Calculated properties

- a Si dangling bond (backed by two C and one O) near the interface of SiO2 on 3C-SiC(001), 0.8 Å into the 3C-SiC from interface 1: TASK (remark: one site in one model; shallow levels aren't counted) stable charge with the Fermi level at the VBM of 3C-SiC 1 e, stable charge with the Fermi level at the CBM of 3C-SiC 0.00 e